When TaCoSi in P21/m is calculated with r2SCAN, the shortest Co–Si bond length is 2.28 Å and the shortest Ta–Si bond length is 2.54 Å.

When monoclinic Y6Au2C in P2_1/c is calculated with r2SCAN, the density of states at the Fermi energy is 1.13 per eV per atom.